{"compound": "Ca2Cu7", "space_group": "R-3m, No. 166", "method": "r2SCAN meta-GGA", "E_f [eV/atom]": -0.1}